Calculated properties

Ta substitutionals on Ti sites at the (011) TB in C54 TiSi$_{2}$, 0.88 solutes/nm², a < b < c setting by LAK + Landauer transport (remark: the same calculation in r2SCAN missed its lab check on pure metals' clean boundaries; the solute hardly binds there; the solute's site lies off the boundary plane; may not be converged) => added area-specific resistance vs. the undoped boundary 0.050 fΩ m², area-normalized resistance 0.864 fΩ m², mean electron reflection probability 34.7 %, areal Landauer conductance 0.4017 ×10¹⁵ S/m²
EtSH adsorbed on bare monoclinic ZrO2(-111), coverage 0.75 per nm², intact by RPA+rSE@PBEsol//r2SCAN+rVV10 (remark: not checked against measurements) => adsorption energy, negative when adsorption is favourable -1.12 eV
HfO$_{2}$:(In,Ta) in the polar Pca2₁ phase, on 3.12% and 3.12% of cation sites respectively, zero pressure, one Hf$_{30}$InTaO$_{64}$ SQS by DFT-LDA (remark: not checked against measurements) => mean high-frequency relative permittivity 5.19
α-Al$_{2}$O$_{3}$ [#167], Ti interstitial defect (Ti$_{\mathrm{i}}$) by r2SCAN with HSE06 band edges (remark: a lower state may be missing; the guest may have taken a host atom's site; an unsure finite-size correction; such peaks were too low in GaN) => photoluminescence peak energy for radiative recombination of a conduction-band electron with the defect in charge state +4 3.69 eV
first transition state in the aqueous cleavage of the Si-N bond of Si(OSi(OH)3)(OH)2-NHSiH3 (a cluster model of nitride with silica on it) by F⁻, 3 further explicit waters, etchant at 1 mol/L, associative path; at this point: Si-F forms by ωB97M-V/SMD//B3LYP-D4 => Wiberg bond index of the Si–N bond to the leaving group 0.76, q$_{IAO}$(central Si) 1.87 e, IAO-derived partial atomic charge on the N being displaced -1.19 e, Wiberg index for the partially formed Si-F bond 0.21
perovskite phase of SrTiO$_{3}$, (110) film clamped to the lattice of LaNiO3, space group Imm2, pseudocubic axes a ≤ b, single domain at 0 K and fixed strain by GGA-PBEsol (remark: the same calculation in r2SCAN+rVV10 missed its lab check; functionals disagree over twofold along one direction; functionals disagree on whether it's polar; the cell is polar, so this may be a frozen ferroelectric's response; omits the quantum motion that keeps real SrTiO3 non-polar) => lowest eigenvalue of ε(0) 104, intermediate principal static dielectric constant 298, largest eigenvalue of the static dielectric tensor 379
In$_{2}$O$_{3}$ (amorphous), H atom (neighbours In at 1.90 Å (which has 5 O), In at 2.07 Å (5 O), In at 2.35 Å (5 O); nearest O at 2.79 and 2.80 Å) at an O vacancy holding two H (charge 0; as two H on metals; the missing O was bonded to 4 In; nearest metals In at 2.0 Å, In at 2.2 Å, In at 2.3 Å, In at 2.6 Å and In at 3.7 Å) by r2SCAN meta-GGA (remark: such values missed their lab check, which had only other elements; a learned potential made the glass) => ²H NMR quadrupolar coupling parameter C_Q 0.051 MHz, quadrupolar asymmetry parameter η$_{Q}$ 0.25
methylated amorphous SiO2 (a model of SiOCH), with 2.8 Si-CH3 and 1.4 OH per nm², carrying the product of O-H* + Ru(tmm)(CO)3 → O-Ru(CO)3(tmm·H)*, reaction Ru(CO)3(tmm·H)* + H2 → Ru(CO)2(tmm·H)(H2)* + CO, surface cell area 1.45 nm² by r2SCAN+rVV10 (remark: not checked against measurements; one patch of a glass that a learned potential made; the precursor's own reaction is doubtful; the slab may have a lower form) => reaction energy from the separated reactants to the adsorbed products 0.97 eV, ΔE$_{rxn}$ (separated reactants → separated products) 1.14 eV, energy of desorption of the volatile product 0.17 eV
an isolated pair of neutral Cl and Ar atoms, lowest electronic state found, head-on collision, by centre-of-mass energy by scalar-relativistic MP2 (remark: not checked against measurements) => classical turning point at 1 eV 2.217 Å, classical turning point at 3 eV 1.924 Å, classical turning point at 10 eV 1.582 Å, classical turning point at 30 eV 1.253 Å, classical turning point at 100 eV 0.966 Å, classical turning point at 300 eV 0.701 Å
amorphous mixed oxide of indium, gallium and zinc in the atomic proportions 1:1:2, O atom (bonded to 1 In, 1 Ga and 1 Zn; to 1 In, 1 Ga and 2 Zn without the defect; 3.14 Å from the defect) at interstitial H (charge +1; as a hydroxyl; nearest metals Zn at 2.2 Å, Zn at 2.5 Å, Zn at 2.5 Å, In at 2.7 Å and Zn at 3.1 Å) by HSE06 on r2SCAN geometries (remark: such values missed their lab check; a learned potential made the glass) => ¹⁷O C_Q 4.18 MHz
the aqueous oxidation of the In-P bond of In(OH)2(H2O)-PH2 (a cluster model of InP) by H2O2 with H3O⁺, 3 further explicit waters, etchant at 1 mol/L, its parts already together, multistep oxidation by ωB97M-V/SMD//B3LYP-D4 (remark: this method missed its lab check; probably too high, as this functional overestimates saddles with a long O-O bond; the metal has fewer neighbors than in many solids, so may react far more easily than its film; the metal may hold too few waters; ωB97M-V's barriers on metals are below measured ones) => activation free energy at 25 °C (largest rise from the reactants or any earlier minimum, on or off the pathway) 116.5 kJ/mol, lg(k/s⁻¹) per bond from Eyring theory at 25 °C and c(preassociated etchant) = 1 mol/L -7.6
the reaction CCHCCHO* → CCHCCO* + H* on Ru(10-11) by RPBE//rev-vdW-DF2 (remark: not checked against measurements) => reaction energy with each species adsorbed separately -0.17 eV